Computed values

compound	system	functional	remark	zinc 2p3/2 core-electron binding energy shift (ΔCEBE) from the same level in the substrate [eV]	ΔBE_initial(Zn 2p3/2) vs. substrate peak [eV]
hydroxylated wz-ZnO(0001) (5.6 μ-OH nm⁻²)	surface Zn atom (bonded to 3 O, and to F of the adsorbate; 1.4 Å below the adsorbate-free surface's top heavy atom) beside reacted ClF3 (split into ClF2 (on O and Zn) and F (on Zn)), surface concentration Γ = 0.92 nm⁻²	r2SCAN ΔSCF on r2SCAN+rVV10 geometries	its lab check passed, but had no case like this; the slab has an unscreened polarization field; the slab's own field lowers the top's lines by roughly 0.2 eV against the substrate's; other products may be lower	0.38	0.11